Calculated properties

monoclinic Pt₂P₃N (space group #4) (uniaxial [010] strain of -4.5%) was studied in MACE-MPA-0 (machine-learned potential), where its energy relative to the unstrained cell equals 19.04 meV/atom and its uniaxial stress, positive in tension equals -9.558 GPa. tetragonal W₂MnCo₃Ga₂ (space group #107) was studied in MACE-MPA-0 (machine-learned potential) (remark: doubtful: the cell and its end members may not have kept one structure), where its energy of mixing from WCo2Ga and WMn2Ga in the P4/mmm structure equals 21.14 meV/atom. Zr2Pd (space group Fmmm) was studied in PBEsol+DMFT, where its largest lasting moment of a d shell in the paramagnet equals 0.026 μB, its largest instantaneous moment of a d shell equals 0.795 μB and its mass enhancement of the quasiparticles equals 1.010. Within PBEsol, InGa2B2Bi5 (space group R3m) (on the lattice of InGa2B2Sb5) (remark: without LO-TO splitting) is found to have a highest zone-center phonon of 513 cm-1. Within PBEsol, hexagonal VZn₃ (space group #194) is found to have an elastic Debye temperature of 393.4 K. Within GAM, orthorhombic Mo₂RhIr (space group #47) is found to have a theoretical band gap of 0.00 eV. Al3GaTeSe2S (space group Pm) was studied in rVV10, where its formation energy equals -0.67 eV/atom. Within r2SCAN, Au2InPd2Sb (space group P-4m2) is found to have a density of states within about 0.2 eV of the Fermi level of 0.504 states/eV per atom, a Drude plasma energy (mean over directions) of 4.123 eV, a Drude plasma energy (in the basal plane) of 4.348 eV, a Drude plasma energy (along c) of 3.630 eV, a resistivity times mean free path, ρλ (mean over directions) of 15.82 10⁻¹⁶ Ω m² and a resistivity times mean free path, ρλ (in the basal plane) of 15.59 10⁻¹⁶ Ω m².